First-principles data

| Formula | Space group | Case | Functional | Energy of formation [eV per atom] | observed |
|---|---|---|---|---|---|
| MnYGe | P4/nmm, no. 129 | - | r²SCAN | -0.7 | - |
| Al<sub>4</sub>ZrNaSi | P4/nmm, no. 129 | spin-restricted | r2SCAN+rVV10 | -0.3 | - |
| Sr<sub>11</sub>TlTe<sub>12</sub>O<sub>48</sub> | P2, no. 3 | - | r²SCAN | -1.9 | - |
| L12 Ru<sub>3</sub>Nb | Pm-3m, no. 221 | - | r²SCAN | -0.1 | - |
| Ir<sub>16</sub>Sr<sub>7</sub>LiO<sub>48</sub> | Cm, no. 8 | - | r²SCAN | -1.3 | - |
| GaSeBr | P3m1, no. 156 | - | r2SCAN+D4 | -0.8 | - |
| Rb4Li8Bi3 | P-3m1 | - | r2SCAN+rVV10 | -0.5 | - |
| Al<sub>2</sub>Cd<sub>2</sub>Hf<sub>8</sub>N<sub>5</sub> | R3m, no. 160 | - | r²SCAN | -1.2 | - |
| Sc3Nb2Si3 | P63/mcm | - | GGA-PBEsol | -0.8 | - |
| Re<sub>6</sub>Hf<sub>2</sub>Y | I4<sub>1</sub>/amd, no. 141 | - | r²SCAN | -0.3 | - |
| ZnCo<sub>2</sub>Ge<sub>2</sub> | P-3m1, no. 164 | - | r²SCAN | 0.0 | - |
| anatase TiO<sub>2</sub> | I4<sub>1</sub>/amd, no. 141 | - | r2SCAN+U | -3.3 | formation enthalpy -941.4 kJ/mol (anatase, 298 K) |
| RuTh | Pm-3m, no. 221 | - | r²SCAN | -0.3 | RuTh (orthorhombic, Cmcm): formation enthalpy -121.8 kJ/mol (298 K) |
| B<sub>6</sub>Sb | P-3m1, no. 164 | - | r²SCAN | 0.1 | - |
| TiAu<sub>3</sub>NaTe<sub>4</sub> | P-43m, no. 215 | - | r2SCAN+rVV10 | -0.4 | - |
| InP3N6 | I-42d | - | r²SCAN | -0.5 | - |
| Sr<sub>6</sub>C<sub>32</sub>F<sub>7</sub> | R3, no. 146 | - | r²SCAN | -1.0 | - |
| Li<sub>3</sub>K<sub>29</sub>Si<sub>32</sub> | R-3, no. 148 | - | r2SCAN+rVV10 | -0.1 | - |
| Al<sub>3</sub>In<sub>2</sub>Cu<sub>5</sub>O<sub>10</sub> | C2/m, no. 12 | - | r²SCAN | -1.9 | - |
| CoK<sub>2</sub>Si<sub>3</sub>O<sub>9</sub> | P6<sub>3</sub>/m, no. 176 | - | r2SCAN+U | -2.5 | - |
| SrCa<sub>3</sub>Ga<sub>4</sub>Al<sub>2</sub>O<sub>14</sub> | Cm, no. 8 | - | HSE | -2.5 | - |
| ThS<sub>2</sub> | P6<sub>3</sub>/mmc, no. 194 | - | HSE06+D3 | -1.8 | ThS2 (Pnma): formation enthalpy -2.164 eV/atom (298 K) |
| LaRh | P63/mmc | - | r²SCAN | -0.8 | LaRh (Cmcm): formation enthalpy -113 kJ/mol (298 K, high temperature calorimetry) |
| Co<sub>2</sub>Fe<sub>3</sub>MnSi<sub>2</sub> | R3m, no. 160 | - | r²SCAN | -0.3 | - |